Computed values

Compound; System; Functional; Remark; Net Co growth per cycle (200 °C) [atoms/nm²]; Net Si growth per cycle (200 °C) [atoms/nm²]
three-pulse thermal ALD process for CoSi₂ with Co(CH₂CHCH₂)(CO)₃ first, SiCl₄ second and H₂ third on Co- and Si-co-terminated CoSi₂(110); doses: 10 Pa for 2 s then 100 Pa for 10 s then 100 Pa for 10 s, with 5 s purges; a mean-field microkinetic model on optB88-vdW//rev-vdW-DF2 (worse than guessing on published processes); "this model missed its lab check; the model has no sink for the precursor's carbon, so any that stays limits growth; no growth of CoSi2, with solid C favoured; that may be false, as this functional puts deposition too far uphill; not yet steady"; 0.00; 0.00